We ran optB88-vdW//rev-vdW-DF2 on Sc(MeCp)3 adsorbed on Al/Sc-terminated Al3Sc(111) (remark: the same calculation in rev-vdW-DF2 missed its lab check on binding energies) and found that its harmonic ΔG_ads at 200 °C, 10 Pa is -0.20 eV, its harmonic ΔG_ads at 300 °C, 10 Pa is 0.10 eV and its harmonic ΔG_ads at 400 °C, 10 Pa is 0.41 eV.
When the SiHCl₃ adsorbate on Rh(211) is calculated with r²SCAN+rVV10//rev-vdW-DF2 (remark: the same calculation in rev-vdW-DF2 missed its lab check on binding energies; some starts fell apart, so it may be short-lived; the slab's lower magnetic state isn't used), the harmonic ΔG_ads at 200 °C, 10 Pa is 0.05 eV, the harmonic ΔG_ads at 300 °C, 10 Pa is 0.29 eV and the harmonic ΔG_ads at 400 °C, 10 Pa is 0.53 eV.
When WI4 adsorbed on Si-terminated tetragonal WSi2(112) is calculated with RPBE//rev-vdW-DF2 (remark: the same calculation in rev-vdW-DF2 missed its lab check on binding energies; the surface itself rearranges; some starts fell apart, so it may be short-lived), the harmonic ΔG_ads at 200 °C, 10 Pa is -0.48 eV, the harmonic ΔG_ads at 300 °C, 10 Pa is -0.19 eV and the harmonic ΔG_ads at 400 °C, 10 Pa is 0.10 eV.
We ran optB88-vdW//rev-vdW-DF2 on the Al(CH₃)₃ adsorbate on the Al/Ni-terminated NiAl(110) facet (remark: the same calculation in rev-vdW-DF2 missed its lab check on binding energies) and found that its harmonic ΔG_ads at 200 °C, 10 Pa is 0.42 eV, its harmonic ΔG_ads at 300 °C, 10 Pa is 0.69 eV and its harmonic ΔG_ads at 400 °C, 10 Pa is 0.95 eV.
We ran rev-vdW-DF2 on CH₃CH₂CH₃ on Si-terminated Mo₃Si(110) (remark: this method missed its lab check on binding energies) and found that its harmonic ΔG_ads at 200 °C, 10 Pa is 0.72 eV, its harmonic ΔG_ads at 300 °C, 10 Pa is 0.93 eV and its harmonic ΔG_ads at 400 °C, 10 Pa is 1.15 eV.
We ran RPBE//rev-vdW-DF2 on the CH₂CHCHCH₂ adsorbate on Ru(0001) (remark: the same calculation in rev-vdW-DF2 missed its lab check on binding energies) and found that its harmonic ΔG_ads at 200 °C, 10 Pa is 0.29 eV, its harmonic ΔG_ads at 300 °C, 10 Pa is 0.58 eV and its harmonic ΔG_ads at 400 °C, 10 Pa is 0.86 eV.
We ran r²SCAN+rVV10//rev-vdW-DF2 on cyclo-[CH(CH₂CH₃)CH₂CH₂CH₂CH₂] on Al-terminated RuAl(100) (remark: the same calculation in rev-vdW-DF2 missed its lab check on binding energies) and found that its harmonic ΔG_ads at 200 °C, 10 Pa is 0.66 eV, its harmonic ΔG_ads at 300 °C, 10 Pa is 0.91 eV and its harmonic ΔG_ads at 400 °C, 10 Pa is 1.16 eV.
We ran optB88-vdW//rev-vdW-DF2 on BH2N(CH3)2 adsorbed on Mo(110) (remark: the same calculation in rev-vdW-DF2 missed its lab check on binding energies) and found that its harmonic ΔG_ads at 200 °C, 10 Pa is -1.06 eV, its harmonic ΔG_ads at 300 °C, 10 Pa is -0.77 eV and its harmonic ΔG_ads at 400 °C, 10 Pa is -0.50 eV.
We ran r²SCAN+rVV10//rev-vdW-DF2 on CH3CH2CH2N(CH3)CH3 adsorbed on Ni/Si-terminated NiSi(111) (remark: the same calculation in rev-vdW-DF2 missed its lab check on binding energies) and found that its harmonic ΔG_ads at 200 °C, 10 Pa is -0.21 eV, its harmonic ΔG_ads at 300 °C, 10 Pa is 0.07 eV and its harmonic ΔG_ads at 400 °C, 10 Pa is 0.35 eV.
We ran rev-vdW-DF2 on CH₃C(CH₂)NC(CH₃)NC(CH₃)CH₃ adsorbed on δ-Ni₂Si(100) (b < a < c setting) with Ni termination (remark: this method missed its lab check on binding energies) and found that its harmonic ΔG_ads at 200 °C, 10 Pa is -1.24 eV, its harmonic ΔG_ads at 300 °C, 10 Pa is -0.89 eV and its harmonic ΔG_ads at 400 °C, 10 Pa is -0.55 eV.
We ran RPBE//rev-vdW-DF2 on CH₃OH adsorbed on the N-terminated (101̄1) surface of ε-TaN (remark: the same calculation in rev-vdW-DF2 missed its lab check on binding energies) and found that its harmonic ΔG_ads at 200 °C, 10 Pa is 0.36 eV, its harmonic ΔG_ads at 300 °C, 10 Pa is 0.60 eV and its harmonic ΔG_ads at 400 °C, 10 Pa is 0.83 eV.
We ran RPBE//rev-vdW-DF2 on the HCN adsorbate on the Al/Co-terminated CoAl(110) facet (remark: the same calculation in rev-vdW-DF2 missed its lab check on binding energies) and found that its harmonic ΔG_ads at 200 °C, 10 Pa is -0.21 eV, its harmonic ΔG_ads at 300 °C, 10 Pa is 0.05 eV and its harmonic ΔG_ads at 400 °C, 10 Pa is 0.30 eV.
When SiClI₃ on Si-terminated TaSi₂(101̄2) is calculated with r²SCAN+rVV10//rev-vdW-DF2 (remark: the same calculation in rev-vdW-DF2 missed its lab check on binding energies), the harmonic ΔG_ads at 200 °C, 10 Pa is 0.65 eV, the harmonic ΔG_ads at 300 °C, 10 Pa is 0.92 eV and the harmonic ΔG_ads at 400 °C, 10 Pa is 1.18 eV.
We ran rev-vdW-DF2 on the NO adsorbate on W(110) (remark: this method missed its lab check on binding energies; some starts fell apart, so it may be short-lived) and found that its harmonic ΔG_ads at 200 °C, 10 Pa is -2.53 eV, its harmonic ΔG_ads at 300 °C, 10 Pa is -2.27 eV and its harmonic ΔG_ads at 400 °C, 10 Pa is -2.02 eV.
We ran rev-vdW-DF2 on NbCl₅ on Si-terminated NbSi₂(101̄2) (remark: this method missed its lab check on binding energies) and found that its harmonic ΔG_ads at 200 °C, 10 Pa is -1.12 eV, its harmonic ΔG_ads at 300 °C, 10 Pa is -0.83 eV and its harmonic ΔG_ads at 400 °C, 10 Pa is -0.54 eV.
We ran r²SCAN+rVV10//rev-vdW-DF2 on N₂/β-Mo₂N(001) (mixed Mo/N termination) (remark: the same calculation in rev-vdW-DF2 missed its lab check on binding energies) and found that its harmonic ΔG_ads at 200 °C, 10 Pa is -0.29 eV, its harmonic ΔG_ads at 300 °C, 10 Pa is -0.04 eV and its harmonic ΔG_ads at 400 °C, 10 Pa is 0.21 eV.